HSE06 on r2SCAN+rVV10 geometries run on Ti-doped m-HfO2 (P21/c), 12.5 cat% Ti, film constrained in plane to the (001) net of the polar phase, biaxially strained by -2%, own lowest-energy orientation, alloy modeled by one Hf28Ti4O64 SQS (remark: not checked against measurements) finished: highest filled level relative to the polar Pca21 film's (aligned at the anions) = -0.06 eV, lowest empty level relative to the polar Pca21 film's (aligned at the anions) = 0.04 eV
HSE06 run on Ru atom at an interstitial site inside a suspended 2H-WS2 monolayer (remark: the same atoms are lower as another defect; such sites, shapes and spins missed their lab check) finished: net spin moment (charge +1) = 1 μB, distance from the Ru atom to its nearest neighbour, S (charge +1) = 2.20 Å, Bader charge of the Ru atom (charge +1) = 0.25 e, net spin moment (charge 0) = 2 μB, distance from the Ru atom to its nearest neighbour, S (charge 0) = 2.21 Å, Bader charge of the Ru atom (charge 0) = 0.26 e
LAK on r2SCAN geometries run on amorphous ternary oxide containing gallium and zinc in a mole ratio of 1 to 2, Zn atom (bonded to 5 O; to 4 O without the defect; 2.37 Å from the defect) at interstitial H (charge +1; as a hydroxyl; nearest metals Zn at 2.4 Å, Zn at 2.4 Å, Zn at 2.4 Å, Ga at 2.6 Å and Zn at 2.8 Å) (remark: such values missed their lab check; a learned potential made the glass; includes a lasting rearrangement of the glass) finished: quadrupole coupling C_Q of ⁶⁷Zn = 7.7 MHz
r2SCAN with a full core hole run on non-crystalline In–Ga–Zn oxide with [In]:[Ga]:[Zn] = 2:3:1, O atom (neighbours Ga at 1.88 Å (which has 5 O), Ga at 1.89 Å (4 O), In at 2.09 Å (6 O), Zn at 2.27 Å (5 O)), defect-free, melt-quenched sample 8, broadened by 1 eV, energy scale aligned to the experimental peak of ZnO (remark: not checked against measurements; a learned potential made the glass) finished: peak cross-section of the O K-edge absorption (1st of 3 peaks) = 1.03 Mb, peak cross-section of the O K-edge absorption (2nd of 3 peaks) = 0.97 Mb, peak cross-section of the O K-edge absorption (3rd of 3 peaks) = 0.43 Mb